First-principles data

[mBEEF] Ta2V2CrRh (space group P-1) (remark: doubtful: it includes the strain energy of another functional's geometry): E − E(Amm2 ordering) = 20.76 meV per atom